Within RPBE ΔSCF on r2SCAN+rVV10 geometries, an O atom (bonded to H, and to Si of the surface) of intact adsorbed OH on clean NiSi(010) (Pnma setting, b the shortest axis) (adsorbate coverage of 0.89 per nm²) (remark: not checked against measurements; the thin slab distorts; the surface is metastable, as it has a lower form) is found to have a core-level O 1s binding-energy shift (relative to O bonded to 2 H in gaseous H2O, after adding the adsorbate-free surface's work function) of -3.91 eV.
An O atom (neighbours Ga at 1.86 Å (which has 4 O), Zn at 1.99 Å (5 O), Zn at 2.06 Å (5 O), In at 2.34 Å (6 O)) in amorphous InGaZnO4 of low density (5.24 g/cm³) (defect-free, quenched sample 5) was studied in r2SCAN ΔSCF (remark: not checked against measurements; a learned potential made the glass), where its core-level O 1s binding-energy shift (relative to its element's mean in the defect-free film) equals 0.05 eV.
An O atom (of a hydroxyl; neighbours Zn at 1.99 Å (which has 4 O), Zn at 2.01 Å (4 O), Zn at 2.02 Å (4 O); H at 0.995 Å; 1.0 Å from the defect) at interstitial H (charge +1; as a hydroxyl; nearest metals Zn at 2.5 Å, Zn at 2.5 Å, Zn at 2.5 Å, Zn at 2.6 Å and Zn at 2.7 Å) in amorphous In-Zn oxide (In:Zn = 1:3) was studied in r2SCAN ΔSCF (remark: a learned potential made the glass; without the cell's charged background, about 0.2 eV higher per unit of positive charge), where its core-level O 1s binding-energy shift (relative to its element's mean in the defect-free film) equals 1.68 eV.
Within HSE06 ΔSCF on r2SCAN geometries, a fluorine–vacancy defect pair (FO–VZn) in wurtzite zinc(II) oxide (charge -1, atom: O with 3 Zn at 1.88 to 1.89 Å, 2.1 Å from the defect) (remark: such values missed their lab check) is found to have a core-level O 1s binding-energy shift (relative to the perfect crystal) of -1.56 eV.
The O atom (of those within 4 Å) whose 1s level changes most at an O vacancy (charge 0) in amorphous In-Ga-Zn oxide (In:Ga:Zn = 1:1:4) was studied in r2SCAN ΔSCF (remark: not checked against measurements; a learned potential made the glass; some sites may ionize in a larger cell; some sites include a lasting rearrangement of the glass), where its core-level O 1s binding-energy shift (relative to its element's mean in the defect-free film, mean over 16 sites) equals -0.06 eV, its core-level O 1s binding-energy shift (relative to its element's mean in the defect-free film, lowest of 16 sites) equals -0.61 eV, its core-level O 1s binding-energy shift (relative to its element's mean in the defect-free film, highest of 16 sites) equals 0.44 eV, its scatter (1σ) of the core-level O 1s binding-energy shift (over 16 sites) equals 0.34 eV, its core-level O 1s binding-energy shift (relative to its element's mean in the defect-free film, mean over the 4 sites where it's bonded to 1 Ga and 3 Zn) equals 0.12 eV and its core-level O 1s binding-energy shift (relative to its element's mean in the defect-free film, mean over the 4 sites where it's bonded to 4 Zn) equals -0.07 eV.
An O atom (bonded to 2 Si at 1.61 to 1.63 Å with an angle of 144°; 3.9 Å from the defect's centre; 1.8 Å into the amorphous SiO2 from the interface) at a Si dangling bond (backed by three Si, a model of the Pb1 centre) with N in place of the Si (charge 0; 1.2 Å into the Si from the interface) in a stack of SiO2 on Si(001) was studied in PBEsol ΔSCF on HSE06 geometries (remark: atoms' shifts narrowly missed their lab check; one small model of the interface), where its core-level O 1s binding-energy shift (relative to the mean line inside the amorphous SiO2 without the defect) equals -0.64 eV, its initial-state part of the O 1s shift (relative to the mean line inside the amorphous SiO2 without the defect) equals -0.04 eV and its final-state (screening) part of the O 1s shift (relative to the mean line inside the amorphous SiO2 without the defect) equals -0.60 eV.
An O atom (in C2H4O2; bonded to C, and to Si of the surface) of reacted acetic acid (inserted into a surface Ge-Si bond) on Si0.5Ge0.5(100) passivated with OH on the Si end and H on the Ge end of every dimer, switching sides from one dimer to the next in the row (adsorbate coverage of 0.82 per nm²) was studied in r2SCAN ΔSCF on r2SCAN+rVV10 geometries (remark: not checked against measurements; one random arrangement of the alloy; other products may be lower), where its core-level O 1s binding-energy shift (relative to O bonded to C in gaseous AcOH) equals -1.91 eV, its initial-state part of the O 1s shift (relative to O bonded to C in gaseous AcOH) equals 0.72 eV and its final-state (screening) part of the O 1s shift (relative to O bonded to C in gaseous AcOH) equals -2.63 eV.
Within LAK ΔSCF on r2SCAN geometries, an O atom (bonded to 3 Hf at 2.06 to 2.16 Å; 4.4 Å into the monoclinic HfO2(010) from the electrode's outer plane) in a stack of monoclinic HfO2(010) between TiN(001) electrodes (remark: atoms' shifts narrowly missed their lab check; one small model of the interface; the stack has a lower, rebuilt form; the shift's zero is unsure by a few tenths of an eV) is found to have a core-level O 1s binding-energy shift (relative to the mean line 3 to 5.5 Å from the metal in the monoclinic HfO2(010)) of 0.11 eV.
An O atom (bonded to 2 Si at 1.62 Å with an angle of 139°; 4.4 Å into the amorphous SiO2 from the electrode's outer plane) in a stack of Mo(110)/amorphous SiO2/Mo(110) with an excess of 1.8 O atoms nm⁻² was studied in PBEsol ΔSCF on r2SCAN geometries (remark: atoms' shifts narrowly missed their lab check; one small model of the interface; the stack has a lower, rebuilt form; the shift's zero is unsure by a few tenths of an eV), where its core-level O 1s binding-energy shift (relative to the mean line 3 to 5.5 Å from the metal in the amorphous SiO2) equals 0.41 eV, its initial-state part of the O 1s shift (relative to the mean line 3 to 5.5 Å from the metal in the amorphous SiO2) equals 0.23 eV and its final-state (screening) part of the O 1s shift (relative to the mean line 3 to 5.5 Å from the metal in the amorphous SiO2) equals 0.18 eV.
Within PBEsol ΔSCF on r2SCAN+rVV10 geometries, an O atom (bonded to Mo, and to Si and Ti of the surface) of intact adsorbed MoO2Cl2 on clean (001)-oriented C54 TiSi2 surface (adsorbate coverage of 0.64 per nm²) (remark: not checked against measurements; the thin slab distorts; the surface is metastable, as it has a lower form; partly dissociated, with a bond stretched by over 18%; at best metastable, as a reacted form is lower) is found to have a core-level O 1s binding-energy shift (relative to O bonded to Mo in gaseous MoO2Cl2, after adding the adsorbate-free surface's work function) of -4.38 eV.
Within r2SCAN ΔSCF, an O atom (bonded to 1 Si at 1.59 Å and 1 Pt at 2.00 Å with an angle of 132°; 1.8 Å into the amorphous SiO2 from the electrode's outer plane) in a stack of amorphous SiO2 between Pt(111) electrodes (remark: atoms' shifts narrowly missed their lab check; one small model of the interface; the stack has a lower, rebuilt form; the shift's zero is unsure by a few tenths of an eV) is found to have a core-level O 1s binding-energy shift (relative to the mean line 3 to 5.5 Å from the metal in the amorphous SiO2) of -2.67 eV.
Within r2SCAN ΔSCF, an O atom (of a hydroxyl; neighbours Ga at 1.97 Å (which has 5 O), Ga at 1.99 Å (6 O); H at 0.970 Å; 0.97 Å from the defect) at interstitial H (charge +1; as a hydroxyl; nearest metals Ga at 2.5 Å, Ga at 2.5 Å, Ga at 2.7 Å, Ga at 3.3 Å and Ga at 3.5 Å) in amorphous In-Ga oxide (In:Ga = 1:2) (remark: a learned potential made the glass; without the cell's charged background, about 0.2 eV higher per unit of positive charge) is found to have a core-level O 1s binding-energy shift (relative to its element's mean in the defect-free film) of 1.61 eV.